Calculated properties

1. gaseous Ir(PF3)4, name: tetrakis(trifluorophosphine)iridium: binary-encounter-Bethe (BEB) theory on Hartree-Fock orbitals with an ωB97M-V threshold (remark: not checked against measurements; Hartree-Fock's electronic state may differ from DFT's) peak total electron-impact ionization cross section 23.8 Å², electron energy at the peak of the ionization cross section 110 eV